formula, space group, system, functional, remark, result
ScIn2GaO6, "P-6m2, No. 187", -, DFT (PBE), without LO-TO splitting, highest Γ-point phonon frequency 622 cm⁻¹
CaCdPF, "P4/nmm, No. 129", -, WC, -, enthalpy of formation -1.91 eV/atom
brookite TiO2, Pbca, -3% biaxial strain in the (001) plane, rigid-ion Morse (force field), -, energy relative to the unstrained structure 24.88 meV atom⁻¹; avg. in-plane stress (+ = tension) -12.59 GPa
SbGa3N2P2, "Pm, No. 6", at 20 GPa, SevenNet-l3i5 (machine-learned potential), -, volume 13.0 Å³/atom
SnPbGe2, "Pmn2_1, No. 31", -1% biaxial strain in the (001) plane, r2SCAN meta-GGA, -, calculated bandgap 0.00 eV
ScInGa2O6, "R3, No. 146", -, SevenNet-l3i5 (machine-learned potential), -, enthalpy of formation -2.16 eV/atom
NbMoAl4, "F222, No. 22", -, DFT (PBE), -, enthalpy of formation -0.17 eV/atom
TaW2MoS8, "P3m1, No. 156", -1.5% uniaxial strain along [1-100], r2SCAN+D3(BJ), -, volume 18.1 Å³/atom
HfTi7N8, "P2/m, No. 10", -, LAK, doubtful: it includes the strain energy of another functional's geometry, enthalpy of formation -1.81 eV/atom
Ge9Si, I-4m2, +3.6% shear strain between [001] and [100], GFN1-xTB (tight binding), -, energy relative to the unstrained structure 3.953 meV atom⁻¹; shear stress τ 1.459 GPa
Sn2SeTe, "R-3m, No. 166", -, DFT (PBEsol), -, single-crystal elastic constant C44 50.53 GPa; Poisson's ratio (Voigt–Reuss–Hill average) 0.247; longitudinal sound speed in the polycrystalline material 3.790 km s⁻¹; aggregate shear-wave velocity VS 2.196 km s⁻¹; Debye temperature from elastic constants 237.2 K
RbBa2PCl2, "P-6m2, No. 187", -, DFT (PBE), -, "mass per unit volume 3.493 g/cc; average nearest-neighbour interatomic distance 3.268 Å; length of lattice vector a 4.540 Å; c 12.30 Å; ⟨dNN⟩ (Rb site, 6-fold coordination) 3.350 Å"
CdZnGa4O8, "F-43m, No. 216", -, vdW-DF-cx, -, me* 0.21 mₑ
Ti2Nb2CN3, Pmmm, +0.5% uniaxial strain along [010], optB88-vdW, -, "near-Fermi-level density of states (DOS, window half-width ≈ 0.2 eV) 0.406 states/eV per atom"
GeSi6C7, "R3m, No. 160", +1% uniaxial strain along [11-20], AM05, -, me* 0.41 mₑ
La5Sn3, "P6_3/mcm, No. 193", -, r2SCAN meta-GGA, -, "near-Fermi-level density of states (DOS, window half-width ≈ 0.4 eV) 0.899 states/eV per atom"